DFT results

We ran LAK on r2SCAN geometries on an In atom (bonded to 5 O; to 6 O without the defect; 2.42 Å from the defect) at an O vacancy (charge +2; the missing O was bonded to 2 In and 1 Ga; nearest metals Ga at 2.1 Å, In at 2.4 Å, In at 2.4 Å, In at 3.5 Å and Ga at 3.7 Å) in amorphous In-Ga-Zn oxide (In:Ga:Zn = 3:2:1) (remark: such values missed their lab check, which had only other elements; a learned potential made the glass) and found that its QCC C_Q for In-115 is 271 MHz. When a single Au atom adsorbed on clean GaAs(110) is calculated with transition-state theory on rev-vdW-DF2 with r2SCAN+rVV10's prefactor (remark: the same calculation in r2SCAN+rVV10 missed its lab check on barriers; only a scale, as the barrier is under 3 kT), the surface-diffusion hop rate per path, lowest-barrier direction, 25 °C is 6.5e+10 s⁻¹, the surface-diffusion hop rate per path, lowest-barrier direction, 100 °C is 1.2e+11 s⁻¹, the surface-diffusion hop rate per path, lowest-barrier direction, 250 °C is 2.3e+11 s⁻¹ and the surface-diffusion hop rate per path, lowest-barrier direction, 400 °C is 3.4e+11 s⁻¹. When a C atom (in C3H7O; bonded to 3 H and C; one of 2 alike) of reacted iPrOH (split into C3H7O (on Ta) and H (on Ta)) on clean Ta(110) surface (coverage 0.81 per nm²) is calculated with PBEsol ΔSCF on r2SCAN+rVV10 geometries (remark: other products may be lower), the C 1s binding energy (referenced to the Fermi level, calibrated to one measured line) is 284.81 eV. When one N2 molecule on free-standing pristine hexagonal bilayer SiO2 (at the transition state for passing through) is calculated with r2SCAN+rVV10, the mean in-plane outward displacement of the nearest O atoms from the guest (pore widening) is 0.06 angstrom and the mean in-plane outward displacement of the nearest Si atoms from the guest (pore widening) is 0.02 angstrom. When Mg on Si's site next to Mg on Si's site in 4H-SiC (space group P63mc) (4H polytype, charge 0, spin 2, on the hexagonal site of Si and the quasi-cubic site of Si, about C1 symmetry, nucleus: C with 3 Si at 1.84 to 1.86 Å and 1 Mg at 2.15 Å, 3.47 Å from the atom with the most spin, mean of 3 alike) is calculated with DFT-HSE06 (remark: a state with opposed spins is lower; the ground state is unsure), the principal ¹³C hyperfine coupling constant of smallest magnitude is -1.10 MHz, the intermediate-magnitude principal value of the ¹³C hyperfine tensor is -1.40 MHz, the principal ¹³C hyperfine coupling constant of largest magnitude is 34.4 MHz and the core-polarization contribution to the ¹³C isotropic hyperfine coupling constant is -14.0 MHz. When one triplet O2 molecule in amorphous GeO2 (at one cell's lowest site, centred 3.22 Å from the nearest atom of the undisturbed glass, closest contact O to O 3.14 Å) is calculated with PBE0-D3(BJ) on r2SCAN+rVV10 geometries (remark: not checked against measurements; a learned potential made the glass; the search can miss sites where the gas takes an electron or reacts), the solution energy E_sol (gas-phase reference, negative = bound) is -0.20 eV. When HfCpCl3 adsorbed on Si-terminated HfSi(210) (axes b < c < a) is calculated with r2SCAN+rVV10//rev-vdW-DF2 (remark: the same calculation in rev-vdW-DF2 missed its lab check), the adsorption energy (negative values indicate binding) is -2.48 eV and the ΔEf [Hf(s), CH4(g), HCl(g), H2(g) reference] is -1.68 eV. When AlN(0001), with three F for every four top Al atoms, after replacing 6.0 N per nm² by 3 F each (1.00 nm² cell) is calculated with HSE06//r2SCAN+rVV10 (remark: a rebuilt layer, which a real surface needn't reach; the polar slab has an unscreened field), the highest occupied energy level in the top half of the slab with respect to vacuum is -8.22 eV and the E_LUMO − E_vac for the upper half of the slab is -3.12 eV. We ran DFT-r2SCAN on Al0.67Sc0.33N, layered hexagonal, buckling suppressed by constraint, Y dopant on 16.7% of cation sites (clamped to the wurtzite phase's (0001) plane at 0% biaxial strain, one quasi-random Al24Sc16Y8N48 cell) (remark: not checked against measurements) and found that its total energy difference with respect to the wurtzite-phase film is 187.8 meV per formula unit. We ran ωB97M-V/SMD//B3LYP-D4 on the aqueous cleavage of the Hf-O bond of Hf(OH)3-OHf(OH)3 (a cluster model of HfO2) by H3PO4 (2 further explicit waters, etchant at 1 mol/L, a path on which the metal first binds the new group) (remark: this method missed its lab check; includes the metal's uptake of water; the metal may hold too few waters; forms with a further bridge, which can be much lower, were left out) and found that its electronic energy change on forming the reactant complex from the isolated reactants is -158.9 kJ/mol, its ΔE_elec of TS1 (Hf-O formation) vs. separated reactants is -154.2 kJ/mol, its electronic energy of INT1 (scissile bond intact, new group other than water bound to the metal) relative to the isolated reactants is -165.5 kJ/mol, its electronic energy of TS2 (H transfer) relative to the separated reactants is -162.5 kJ/mol, its electronic energy of the second intermediate (bond intact, new non-water ligand on the metal) relative to separated reactants is -211.9 kJ/mol and its electronic energy of the hydrogen-transfer transition state (TS3) referenced to the infinitely separated reactants is -185.5 kJ/mol. We ran r2SCAN on HSE06 geometries on the W_Hf–La_Hf center in monoclinic hafnium oxide (charge -1, spin 1, about C1 symmetry, nucleus: O with 2 Hf at 2.05 to 2.09 Å and 1 W at 2.08 Å, 2.08 Å from the atom with the most spin) and found that its CQ(¹⁷O) is -2.89 MHz and its net unpaired spin inside the atomic Voronoi polyhedron is 0.080 electrons. We ran r2SCAN+rVV10//rev-vdW-DF2 on the reaction Ru(EtCp)2* → Ru(cyclo[C(CH2CH3)CCHCHCH])(EtCp)* + H* on Ru(10-15) precovered with 11.8 H per nm² (1.69 nm² cell) (remark: the same calculation in rev-vdW-DF2 missed its lab check on clean surfaces' barriers) and found that its apparent activation energy relative to the gas-phase reactant is -1.29 eV and its change in transition-state energy from the clean surface, with both energies relative to the gas is 1.74 eV. When the Zn_In–F_O center in c-indium oxide (in its lowest form at each charge) is calculated with DD-r2SCAN (remark: not checked against measurements), the E(+1/0) - E_VBM is 0.96 eV, the pressure derivative of the (+1/0) level position above the valence-band maximum is -2 meV/GPa and the d(EC − ET)/dp, +1/0 level is 37 meV/GPa. We ran optB88-vdW//rev-vdW-DF2 on the reaction Rh(C2H4)2(Cp)* → Rh(C2H4)2* + (Cp)* on Rh(211) precovered with 11.2 H per nm² (1.78 nm² cell) (remark: the same calculation in rev-vdW-DF2 missed its lab check on clean surfaces' barriers; an adsorbate's ring lies on the surface, and has nearly left its metal; an adsorbed state may be short-lived; no saddle, as the path falls straight to the products) and found that its activation energy along the proposed path, from the adsorbed reactant is 0.17 eV. We ran r2SCAN+rVV10 on the etch step (*N)2(*NH)HfF + HCl(g) → (*N)2HfClF···*NH2 (HCl adding across the Hf-N back bond (to *NH); Hf in place of the reacting Si atom; the site also has a dative bond to *NH) on NH2/NH-terminated β-Si3N4(0001) (6.0 NH2/nm², 6.0 NH/nm²) (1.50 nm² cell) (remark: not checked against measurements) and found that its product energy relative to the separated reactants is -1.53 eV. We ran DFT-PBEsol on ZnO, layered hexagonal, buckling suppressed by constraint, Ca dopant on 8.33% of cation sites (clamped to the wurtzite phase's (0001) plane at +1% biaxial strain, one quasi-random Zn44Ca4O48 cell) (remark: not checked against measurements) and found that its a lattice parameter is 3.305 angstrom and its c is 4.827 angstrom. When a Cl atom (bonded to Mo, and to Zr of the surface; one of 2 alike) of intact adsorbed MoOCl4 on hydroxylated monoclinic ZrO2(-111) surface (4.5 bridging OH/nm²) (coverage 0.75 per nm²) is calculated with PBEsol ΔSCF on r2SCAN+rVV10 geometries (remark: not checked against measurements; a bond of the surface opens), the EB(Cl 2p3/2) − EB(Cl 2p3/2, Cl bonded to Mo in MoOCl4 gas) is -2.68 eV. We ran HSE06-D3(BJ)//r2SCAN+rVV10 on the ligand transfer F* + AlCl(CH3)2 → CH3* + AlFCl(CH3), which hands CH3 to a top Zr atom (originally bonded to 6 F) on β-ZrF4 (-111) surface (1.80 nm² cell) (remark: r2SCAN+rVV10 missed its lab check on barriers; a higher saddle may lie on the way; a lower path may exist; the barrier may be largely the molecule's release from another site) and found that its barrier height measured from the adsorbed state is 0.53 eV, its ETS − E_separated reactants is -0.73 eV and its reverse activation energy from the adsorbed products is 0.43 eV. When gold diffusing interstitially in hafnon (hafnium silicate) (path: the lowest for long-range travel along one line, charge +1) is calculated with DFT-HSE06 (remark: not checked against measurements), the lowest principal value of the migration dipole tensor, P_saddle − ⟨P_ground⟩ with the ground state averaged over its orientations (positive when it dilates the lattice) is -2.5 eV, the intermediate principal component of the activation elastic dipole, saddle point minus orientation-averaged ground state (positive if it expands the crystal) is -1.3 eV and the maximum eigenvalue of the elastic dipole difference P_saddle − ⟨Pgs⟩, with ⟨ ⟩ the average over orientations (positive = expansive) is 2.5 eV. When the gas-phase protolysis Sc(acac)3 + CH3OH → Sc(CH3O)(acac)2 + Hacac (Hacac: acetylacetone (enol), acac: acetylacetonate) is calculated with PBE0-D3(BJ)//ωB97X-D3(BJ) (remark: the same calculation in ωB97M-V missed its lab check on transition metals' reaction enthalpies), the ΔHr(T = 298 K) is 67.3 kJ/mol. When an adlayer of NiCp on Al-terminated NiAl(100) (1.49 nm² cell) is calculated with RPBE//rev-vdW-DF2 (remark: not checked against measurements), the adlayer formation energy per adsorbate at 0.7/nm², with bulk Ni, gaseous CH4 and gaseous H2 as reference states is 4.71 eV, the adlayer formation energy per adsorbate at 1.3/nm², with bulk Ni, gaseous CH4 and gaseous H2 as reference states is 4.80 eV, the adlayer formation energy per adsorbate at 2.0/nm², with bulk Ni, gaseous CH4 and gaseous H2 as reference states is 4.88 eV, the adlayer formation energy per adsorbate at 2.7/nm², with bulk Ni, gaseous CH4 and gaseous H2 as reference states is 4.96 eV, the adlayer formation energy per adsorbate at 3.3/nm², with bulk Ni, gaseous CH4 and gaseous H2 as reference states is 5.41 eV and the adlayer formation energy per adsorbate at 4.0/nm², with bulk Ni, gaseous CH4 and gaseous H2 as reference states is 5.90 eV. When an O atom (bonded to 2 In and 2 Zn at 1.92 to 2.24 Å) in amorphous multicomponent oxide with In, Ga and Zn cations in a mole ratio of 10:1:1 (defect-free, quenched sample 6) is calculated with DFT-r2SCAN (remark: such values missed their lab check; a learned potential made the glass), the ¹⁷O quadrupolar coupling constant C_Q is 1.57 MHz and the electric-field-gradient (EFG) asymmetry η is 0.36. We ran DFT-HSE06 on the H_i–C_B center in c-boron nitride (charge +1, spin 1/2, about C3v symmetry, nucleus: B with 4 N at 1.53 to 1.57 Å, 2.3 Å from the atom with the most spin, mean of 3 alike) (remark: in a test radical the isotropic part was over 25% off the all-electron value) and found that its ¹¹B Fermi contact term A_iso is 18.7 MHz and its b(¹¹B) (A∥ = a + 2b) is 2.23 MHz. When SiCl4* → SiCl3* + Cl* on the Ni-terminated (100) surface of δ-Ni2Si (b < a < c setting) with 2.9 PF3/nm² preadsorbed (1.05 nm² cell) is calculated with harmonic transition-state theory on RPBE//rev-vdW-DF2 (remark: the layer rearranges into a higher form than its reference, and a lower one may exist; the saddle is mainly another motion than the bond's breaking; the reactant is unbound in this method, so this means little), the log₁₀ of the forward rate constant kf (s⁻¹) at 200 °C is 3.0, the log₁₀ of the forward rate constant kf (s⁻¹) at 300 °C is 4.6 and the log₁₀ of the forward rate constant kf (s⁻¹) at 400 °C is 5.7.